Calculations on a Mg–Ge defect pair (Mg_Al–Ge_Al) in sapphire (alumina) (in its lowest form at each charge) with DD-r2SCAN (remark: the pair may not be bound; not checked against measurements) yield a relaxation volume (charge -2, Fermi level at the valence band top) of 17.0 Å³, a relaxation volume (charge -2, Fermi level at the conduction band bottom) of 1.0 Å³, a slope of the formation energy with tensile biaxial strain in the (001) plane (charge -2, Fermi level at the valence band top) of -743 meV/%, a slope of the formation energy with tensile strain under uniaxial stress along [100] (charge -2, Fermi level at the valence band top, minimum over orientations) of -294 meV/% and a slope of the formation energy with tensile strain under uniaxial stress along [100] (charge -2, Fermi level at the valence band top, maximum over orientations) of -241 meV/%. With PBE0-D3(BJ)/SMD//B3LYP-D4, we obtain for the H2SO5-induced oxidation in water of the Si–Ge linkage in a SiH(GeH3)(OH)–GeH3 cluster representing SiGe (3 further explicit waters, etchant at 1 mol/L, its parts already together, multistep oxidation) (remark: this method missed its lab check; the change with temperature is unreliable; ωB97M-V's barriers for Ge and SiGe are far above those from measured etch rates) a log10 of the Eyring rate per bond in s⁻¹ (80 °C, 1 mol/L of preassociated etchant) of -0.1 and a log10 of the Eyring rate per bond in s⁻¹ (130 °C, 1 mol/L of preassociated etchant) of 0.4. With r2SCAN+rVV10, we obtain for the reaction AsH3(g) → AsH2* + H* (dissociative adsorption) at the two atoms of one dimer (bare As and bare As) on adsorbate-free AlAs(001)-c(4×4)β (the dimer is the middle one of its block, 1.28 nm² cell) a As-As distance at the transition state (a bond that the reaction forms) of 2.93 Å, a H-As distance at the transition state (a bond that the reaction forms) of 1.55 Å, a As-H distance at the transition state (a bond that the reaction breaks) of 2.35 Å and a lower bound on the transition state's imaginary frequency of 529 cm-1. Calculations on one impact of a neutral 25 eV He atom on Si(100)-(2×1):Cl with one Cl per dimer Si atom (incident along the normal, aimed at a point 0.1 Å from the highest Si atom, on a line that passes 0.75 Å from Cl 1.9 Å above the top and 0.10 Å from Si at the top, slab at 0 K, depths below the host's highest atom, negative above it) with r2SCAN molecular dynamics (remark: one trajectory, not a mean) yield a gain in potential energy (at 61.6 fs) of 8.16 eV, a gain in potential energy (at 103.4 fs) of 10.94 eV and a gain in potential energy (at 523.4 fs) of 7.97 eV. With r2SCAN ΔSCF on r2SCAN+rVV10 geometries, we obtain for a surface N atom (bonded to 2 Si, and to Hf of the adsorbate; 1.5 Å below the adsorbate-free surface's top heavy atom) beside the adsorbed product of the step Hf-N-H* + Si2Cl6 → Hf-N-Si(SiCl3)Cl2* + HCl (earlier: HfCl4 binds at N-H and loses Cl as HCl, then NH3 replaces the grafted group's Cl with NH2, releasing HCl (three times); SiCl3 = trichlorosilyl) on β-Si3N4(0001) with 6.0 NH2 and 6.0 NH per nm² (coverage 0.67 per nm²) (remark: its lab check passed, but had no case like this; the product may have lower forms) a core-level N 1s binding energy (from the vacuum level of the adsorbate-free surface, calibrated to one measured line) of 399.70 eV, a core-level N 1s binding-energy shift (relative to the substrate's own line) of -0.72 eV, an initial-state part of the N 1s shift (relative to the substrate's own line) of -0.59 eV and a final-state (screening) part of the N 1s shift (relative to the substrate's own line) of -0.13 eV. Calculations on vanadium replacing Hf in HfSiO4 (hafnium silicate) (No. 141) (charge +1, atom: Hf with 8 O at 2.11 to 2.37 Å, 3.6 Å from the defect) with r2SCAN ΔSCF (remark: such values missed their lab check, which had only other elements; the frozen core may make Hf's shifts 10 to 20% too large) yield a core-level Hf 4f binding-energy shift (relative to the perfect crystal) of 0.24 eV, an initial-state part of the Hf 4f shift (relative to the perfect crystal) of 0.27 eV and a final-state (screening) part of the Hf 4f shift (relative to the perfect crystal) of -0.03 eV. Calculations on an In atom (bonded to 5 O; to 6 O without the defect; 3.96 Å from the defect) at an O vacancy (charge +2; the missing O was bonded to 2 Ga and 1 Zn; nearest metals Zn at 2.0 Å, Ga at 2.4 Å, Ga at 3.0 Å, Zn at 3.5 Å and In at 3.6 Å) in amorphous 1:4:1 indium-gallium-zinc oxide with HSE06 on r2SCAN geometries (remark: such values missed their lab check, which had only other elements; a learned potential made the glass) yield a quadrupole coupling C_Q of ¹¹⁵In of 176 MHz. Calculations on Rh substituted for one Si atom in the top plane of the Si-terminated hexagonal MoSi2(10-11) surface with rev-vdW-DF2 (remark: this method missed its lab check on pure metals) yield a substitution energy (Rh taken from solid Rh, Si returned to solid Si) of 0.88 eV and a segregation energy (from the like site 4.5 Å deep, negative if this site is favored) of -0.51 eV. Calculations on an ordered monolayer of the phosphonic acid C4H11O3P (R-PO(OH)2 → RPO3* + H2, R = butyl) on (111) face of bare silver (3.97 molecules per nm², 2 per cell) with BEEF-vdW on rev-vdW-DF2 geometries (remark: not checked against measurements) yield a reaction energy per molecule (from the uncoated surface and the gas, negative if favourable) of 0.42 eV and a work function of the uncoated surface of 4.67 eV. With hybrid DFT (HSE06), we obtain for an O vacancy with 2 N replacing 2 neighboring O near the a-SiO2/a-InGaZnO4 interface (model 2) (3.2 Å into the amorphous InGaZnO4 from interface 1) (remark: one site in one model; involves a charge at which two N have bonded as N2 or its anion; the defect moves or rebonds away from this site; this method missed its lab check) an isotropic N-14 hyperfine coupling of the atom with the most spin (charge state +5) of 30.6 MHz. With DFT (r2SCAN), we obtain for a Ga atom (bonded to 5 O; 2.35 Å from the defect) at interstitial H (charge -1; as H on metal; nearest metals Ga at 1.6 Å, Ga at 2.3 Å, Ga at 2.4 Å, Ga at 2.8 Å and Ga at 3.0 Å) in amorphous In-Ga oxide (In:Ga = 1:5) (remark: such values missed their lab check; a learned potential made the glass; usually not the lowest form at this charge) a quadrupole coupling C_Q of ⁷¹Ga of 15.4 MHz and a field-gradient asymmetry η of 0.41. Calculations on an O vacancy (charge +2; 5.7 Å into the amorphous SiO2 from the interface; nearest its centre are Si at 1.6 Å, O at 1.7 Å and O at 2.1 Å) in a stack of o-Hf0.5Zr0.5O2(100) on a-SiO2 with PBEsol on HSE06 geometries (remark: atoms' shifts narrowly missed their lab check; one small model of the interface; the alloy is an ordered stand-in; includes a wider rearrangement of the stack) yield an initial-state Si 2p binding-energy shift caused by the defect (one atom 1.6 Å from the defect's centre) of 1.90 eV, an initial-state O 1s binding-energy shift caused by the defect (one atom 1.7 Å from the defect's centre) of 3.04 eV, an initial-state O 1s binding-energy shift caused by the defect (mean over 2 atoms 2.1 Å from the defect's centre) of 1.19 eV, an initial-state O 1s binding-energy shift caused by the defect (one atom 2.6 Å from the defect's centre) of 0.86 eV, an initial-state Si 2p binding-energy shift caused by the defect (one atom 2.7 Å from the defect's centre) of 1.38 eV and an initial-state O 1s binding-energy shift caused by the defect (one atom 2.9 Å from the defect's centre) of 0.43 eV. Calculations on the reactant complex (RC) of the protolysis Zn(C2H5)(OH)(g) + H2O(g) → Zn(OH)2(g) + C2H6(g) (singlet) with ωB97X-D3(BJ) yield a H-C distance (bond that the reaction forms) of 4.01 Å and a H-C Mayer bond order (bond that the reaction forms) of 0.00. Calculations on benzotriazole adsorbed on bare monoclinic HfO2(-111) (coverage 0.76 per nm², intact) with rev-vdW-DF2//r2SCAN+rVV10 (remark: at best metastable, as a reacted form is lower in r2SCAN+rVV10) yield an adsorption energy (negative if bound) of -1.56 eV. Calculations on Ti replacing Ga (Ti_Ga) in zinc-blende gallium arsenide (No. 216) (charge 0, spin 1/2, about D2d symmetry, nucleus: As with 4 Ga at 2.45 to 2.46 Å, 6.18 Å from the atom with the most spin, mean of 4 alike) with DD-PBE0 on HSE06 geometries (remark: the isotropic part lacks core polarization) yield an isotropic ⁷⁵As hyperfine coupling a of -1.88 MHz and an axial ⁷⁵As hyperfine coupling b (A∥ = a + 2b) of -0.77 MHz. With r2SCAN on r2SCAN+rVV10 geometries, we obtain for a C atom (bonded to H, O and 2 C) of intact adsorbed AlMe2(OiPr) on α-cristobalite SiO2(101) at a surface fluorine coverage of 4.9 nm⁻² (coverage 0.61 per nm²) a Bader charge of C (ground state) of 0.41 e, a Bader charge of C (with the core hole, counting its charge) of -0.62 e and an adsorbate's gain of Bader electrons with the core hole (which overstates the charge transfer) of 0.10. With hybrid DFT (HSE06), we obtain for an O vacancy with 2 N in place of 2 O beside it near the interface of Al2SiO5 on GaN(0001) (0.8 Å into the amorphous Al2SiO5 from interface 1, the Ga face, (0001), of GaN against Al2SiO5) (remark: one site in one model; involves a charge at which two N have bonded as N2 or its anion; the defect moves or rebonds away from this site; includes a wider rearrangement of the stack; an unsure charge correction; its depth differs with its charge; this method missed its lab check) a transition level above valence band of GaN (+3/0) of 1.69 eV. With DFT (r2SCAN), we obtain for an O atom (neighbours In at 2.15 Å (which has 5 O), In at 2.21 Å (5 O), In at 2.22 Å (5 O), In at 2.38 Å (6 O); 2.33 Å from the defect) at an O vacancy (charge 0; the missing O was bonded to 2 In and 1 Ga; nearest metals Ga at 1.6 Å, In at 2.0 Å, In at 2.6 Å, In at 3.1 Å and In at 3.4 Å) in a-In-Ga-O (cation ratio In:Ga = 2:1) (remark: such values missed their lab check; a learned potential made the glass) a quadrupole coupling C_Q of ¹⁷O of 2.29 MHz and a field-gradient asymmetry η of 0.76. Calculations on rutile TiO2 with 1 B for Ti and 1 interstitial H in 16 formula units (lowest arrangement found, stress-free, space group P1, the ideal rutile cell's axes a ≤ b) with DFT (LDA) (remark: the same calculation in r2SCAN+rVV10 missed its lab check; the rutile cell can't hold a distortion that may lower it; the cell is polar, so this may be a frozen ferroelectric's response; undoped rutile TiO2 comes out much too soft) yield a soft-mode frequency along a of 78 cm-1, a soft-mode frequency along b of 90 cm-1, a soft-mode frequency along c of 96 cm-1, a soft-mode share of the ionic permittivity along a of 0.17, a soft-mode share of the ionic permittivity along b of 0.13 and a soft-mode share of the ionic permittivity along c of 0.12. Calculations on the Ar interstitial (Ar_i) in wurtzite indium nitride (No. 186) with DFT (r2SCAN) yield a Bader charge of the Ar atom (defect charge 0) of -0.10 e. Calculations on the reactant complex of the gas-phase abstraction Ru(cod)(CO)3 + NH2 → Ru(cyclo[CH2CH2CHCHCH2CHCHCH])(CO)3 + NH3 (doublet; cod: 1,5-cyclooctadiene) with ωB97M-V//ωB97X-D3(BJ) (remark: not checked against measurements) yield an enthalpy at 298 K relative to the separated reactants of -11.1 kJ/mol. Calculations on one Nb atom on free-standing monolayer h-BN with a Stone-Wales defect (where it lands from above, in a periodic sheet of 72 atoms) with r2SCAN+rVV10 (remark: the atom heals the defect) yield a highest filled level relative to the vacuum (on the atom's side) of -3.58 eV and a lowest empty level relative to the vacuum (on the atom's side) of -2.70 eV. With HSE06 ΔSCF on r2SCAN+rVV10 geometries, we obtain for a surface N atom (bonded to 2 H and 2 Si; donating an H bond to Br, donating an H bond to N; 2.1 Å below the adsorbate-free surface's top heavy atom) beside reacted HBr (split into Br (with no bond to the surface) and H (on N)) on a-Si2N2O terminated by NH2 (1.7 nm⁻²), OH (3.4 nm⁻²) and NH (3.4 nm⁻²) (coverage 0.85 per nm²) (remark: its lab check passed, but had no case like this; one small patch, and a learned potential made the glass; the surface is metastable, as it has a lower form; other products may be lower) a core-level N 1s binding energy (from the vacuum level of the adsorbate-free surface, calibrated to one measured line) of 404.29 eV and a core-level N 1s binding-energy shift (relative to the substrate's own line) of 2.02 eV. Calculations on P diffusion along the Σ5 (210)[001] symmetric tilt grain boundary in bcc Mo with DFT-PBEsol (remark: the same calculation in r2SCAN missed its lab check; may depend on the cell's width) yield an energy of the P interstitial or interstitialcy above the most stable state of P there of 1.20 eV.